Calculated properties

compound; space group; case; theory; remark; activation energy for Rh-vacancy-mediated diffusion at equilibrium under Rh-rich conditions, referenced to the most stable site [eV]; equilibrium Ea for Rh-vacancy-assisted diffusion from the ground-state site, Al-rich [eV]
rhodium aluminide (RhAl); Pm-3m; Os dissolved, rich limits from the elemental reference phases or the onset of spontaneous vacancy formation, neglecting secondary compound phases; PBEsol on r2SCAN geometries; the same calculation in r2SCAN missed its lab check; 6.59; 4.66